## tetragonal AgCa4 in I-42d
DFT-r2SCAN results
intraband plasma frequency: 2.63 eV
RMS Fermi velocity: 3.56 ×10⁵ m/s
figure of merit ρ0λ: 27.1 ×10⁻¹⁶ Ω m²
plasma frequency along the direction where it is lowest: 2.48 eV
maximum plasma energy ħω_p: 2.90 eV
product of bulk resistivity and mean free path (ρ0λ) along the optimal axis: 22.6 ×10⁻¹⁶ Ω m²

## rhombohedral InAu2RhBa6 in R3
DFT-r2SCAN results
intraband plasma frequency: 1.13 eV
RMS Fermi velocity: 2.07 ×10⁵ m/s
figure of merit ρ0λ: 87.1 ×10⁻¹⁶ Ω m²
plasma frequency along the direction where it is lowest: 0.95 eV
maximum plasma energy ħω_p: 1.41 eV
product of bulk resistivity and mean free path (ρ0λ) along the optimal axis: 59.4 ×10⁻¹⁶ Ω m²

## rhombohedral CoLa2Ca in R3m
DFT-r2SCAN results
intraband plasma frequency: 1.99 eV
RMS Fermi velocity: 2.52 ×10⁵ m/s
figure of merit ρ0λ: 35.5 ×10⁻¹⁶ Ω m²
plasma frequency along the direction where it is lowest: 1.84 eV
maximum plasma energy ħω_p: 2.06 eV
product of bulk resistivity and mean free path (ρ0λ) along the optimal axis: 34.9 ×10⁻¹⁶ Ω m²

## monoclinic Zn3Pt2Ba4 in C2/m
DFT-r2SCAN results
intraband plasma frequency: 2.01 eV
RMS Fermi velocity: 2.80 ×10⁵ m/s
figure of merit ρ0λ: 36.5 ×10⁻¹⁶ Ω m²
plasma frequency along the direction where it is lowest: 1.36 eV
maximum plasma energy ħω_p: 2.52 eV
product of bulk resistivity and mean free path (ρ0λ) along the optimal axis: 25.3 ×10⁻¹⁶ Ω m²